quartz (O2Si) (P3_221), C-S pair (CO–SO), charge 0, atom: Si with 3 O at 1.60 to 1.62 Å and 1 S at 2.23 Å, 2.2 Å from the defect | r2SCAN ΔSCF (remark: such values missed their lab check; the frozen core may make Si's shifts 10 to 20% too large) | Si 2p initial-state CLS vs. defect-free bulk: 0.42 eV
Ag (Fm-3m), Ti solute–vacancy exchange jump into a neighboring Ag site, jump distance 2.9 Å, fractional displacement (0, 0.5, 0.5) | r²SCAN (remark: not checked against measurements; not relaxed in its magnetic state) | migration energy Em: 0.55 eV
B4 OZn, F-for-O substitution (FO), q = +1, defect density 1×10²⁰ cm⁻³, without phonon-carrier scattering | HSE06 (partly with r2SCAN force constants) + T-matrix and Boltzmann transport (remark: the same calculation in r2SCAN missed its lab check on dopants that give free carriers; the defect's scattering is probably a little low) | mean phonon scattering rate at 1.5 THz due solely to defect-induced IFC changes: 0.47 ns⁻¹ | mean phonon scattering rate at 2 THz due solely to defect-induced IFC changes: 2.6 ns⁻¹ | mean phonon scattering rate at 3 THz due solely to defect-induced IFC changes: 37 ns⁻¹ | mean phonon scattering rate at 4 THz due solely to defect-induced IFC changes: 32 ns⁻¹
gas-phase reaction MoF4Cl → MoF3Cl + F | a collision-limit estimate on CCSD(T)//PBE0-D3(BJ) (remark: not checked against measurements) | common logarithm of an upper bound on the high-pressure-limit rate constant in s⁻¹ at 200 °C: -23.4 | common logarithm of an upper bound on the high-pressure-limit rate constant in s⁻¹ at 300 °C: -16.3 | common logarithm of an upper bound on the high-pressure-limit rate constant in s⁻¹ at 400 °C: -11.3
polar orthorhombic HfO2 (space group Pca2_1) with 12.5% of the cations replaced by Gd and 12.5% by Nb, σ = 0, single SQS configuration, Hf24Gd4Nb4O64 | r2SCAN+rVV10 (remark: not checked against measurements) | mean optical dielectric constant: 4.92
beta-Si3N4 (P63/m), P on Si's site next to interstitial O, charge 0, spin 1/2, about Cs symmetry, nucleus: Si with 4 N at 1.72 to 1.73 Å, 1.72 Å from the atom with the most spin, mean of 2 alike | DD-PBE0 on HSE06 geometries (remark: the isotropic part lacks core polarization) | ²⁹Si isotropic hyperfine coupling constant: 32.1 MHz | ²⁹Si dipolar hyperfine coupling T (A∥ = a_iso + 2T): 0.67 MHz
N2O on NH-terminated TiN(111), with 1 ML NH in the next-layer N sites, molecular adsorbate, areal density 1.08 nm⁻² | vdW-DF2 (remark: not checked against measurements; an idealized termination) | Ead (negative values indicate attraction to the surface): -0.19 eV
gaseous Ni(C8H17N4)2 (C8H17N4 has SMILES CN(C)N=CC=N[N-]C(C)(C)C), from the crystal with space group P-1, 2 formula units per primitive cell | rev-vdW-DF2 | magnitude of the molecular dipole: 4.08 D | average Ni-N bond distance: 1.937 angstrom